DFT results

With RPBE, we obtain for O diffusion along the Σ3 (111)[1-10] symmetric tilt grain boundary in fcc Cu (remark: the same calculation in r2SCAN missed its lab check) an activation enthalpy of diffusion in the [1-10] direction, including any defect formation enthalpy of 0.52 eV, an activation enthalpy of diffusion in the [11-2] direction, including any defect formation enthalpy of 0.52 eV, a minimum activation energy over directions, referenced to bulk diffusion of 0.05 eV and a Qgb,min − Q_bulk + E_seg of -0.03 eV.
With RPBE, we obtain for Mo self-diffusion along the Σ13 (510)[001] symmetric tilt grain boundary in bcc Mo (remark: the same calculation in r2SCAN missed its lab check) an activation enthalpy of diffusion in the [001] direction, including any defect formation enthalpy of 1.80 eV.
With DFT (PBEsol), we obtain for Ga GB diffusion in fcc Al (along the Σ7 (321)[-111] symmetric tilt GB) (remark: the same calculation in r2SCAN missed its lab check) an activation enthalpy of diffusion in the [-111] direction, including any defect formation enthalpy of 0.89 eV and an activation enthalpy of diffusion in the [1-45] direction, including any defect formation enthalpy of 0.89 eV.
With DFT (PBEsol), we obtain for Ni diffusion along the Σ7 (321)[-111] symmetric tilt grain boundary in bcc W (remark: the same calculation in r2SCAN missed its lab check) an activation enthalpy of diffusion in the [-111] direction, including any defect formation enthalpy of 0.80 eV, an activation enthalpy of diffusion in the [1-45] direction, including any defect formation enthalpy of 4.18 eV, a minimum activation energy over directions, referenced to bulk diffusion of -3.97 eV and a Qgb,min − Q_bulk + E_seg of -5.33 eV.
Calculations on C transport along the Σ9 (221) symmetric [1-10]-tilt grain boundary in face-centered cubic Rh with r2SCAN meta-GGA (remark: this method missed its lab check) yield an activation enthalpy of diffusion in the [1-10] direction, including any defect formation enthalpy of 0.47 eV, an activation enthalpy of diffusion in the [11-4] direction, including any defect formation enthalpy of 1.82 eV, a minimum activation energy over directions, referenced to bulk diffusion of -1.14 eV and a Qgb,min − Q_bulk + E_seg of -1.78 eV.
With RPBE, we obtain for S diffusion along the Σ5 (210)[001] symmetric tilt grain boundary in fcc Ag (remark: the same calculation in r2SCAN missed its lab check) an activation enthalpy of diffusion in the [1-20] direction, including any defect formation enthalpy of 0.42 eV.
With DFT (PBEsol), we obtain for Cl diffusion along the coincidence interface of Mo(110) with Ti-terminated TiN(111) (matched at 14:13 surface cells, rotated by 0.8°, TiN strained by 0.2% and -2.7%) (remark: the same calculation in r2SCAN missed its lab check; an idealized interface) an activation enthalpy of diffusion in the [-111] direction, including any defect formation enthalpy of 2.55 eV, an activation enthalpy of diffusion in the [1-12] direction, including any defect formation enthalpy of 2.55 eV, a minimum activation energy over directions, referenced to bulk diffusion of -0.61 eV and a Qgb,min − Q_bulk + E_seg of -1.95 eV.
Calculations on Cu diffusion in bulk hcp Ru with RPBE (remark: the same calculation in r2SCAN missed its lab check) yield an activation energy of diffusion, Ea, with any defect formation energy included of 4.43 eV.
Calculations on Ga GB diffusion in fcc Au (along the Σ7 (321)[-111] symmetric tilt GB) with r2SCAN meta-GGA (remark: this method missed its lab check) yield an activation enthalpy of diffusion in the [-111] direction, including any defect formation enthalpy of 0.75 eV, an activation enthalpy of diffusion in the [1-45] direction, including any defect formation enthalpy of 0.75 eV, a minimum activation energy over directions, referenced to bulk diffusion of 0.12 eV and a Qgb,min − Q_bulk + E_seg of -0.43 eV.
With r2SCAN meta-GGA, we obtain for intergranular diffusion of carbon along the Σ5(210)[001] symmetrical tilt boundary of bcc niobium (remark: this method missed its lab check) an activation enthalpy of diffusion in the [001] direction, including any defect formation enthalpy of 1.44 eV, an activation enthalpy of diffusion in the [1-20] direction, including any defect formation enthalpy of 2.04 eV, a minimum activation energy over directions, referenced to bulk diffusion of 0.05 eV and a Qgb,min − Q_bulk + E_seg of -0.68 eV.
With RPBE, we obtain for Ir self-diffusion along the Σ7 (321)[-111] symmetric tilt grain boundary in fcc Ir (remark: the same calculation in r2SCAN missed its lab check) an activation enthalpy of diffusion in the [-111] direction, including any defect formation enthalpy of 1.93 eV, an activation enthalpy of diffusion in the [1-45] direction, including any defect formation enthalpy of 2.51 eV and a minimum activation energy over directions, referenced to bulk diffusion of -2.14 eV.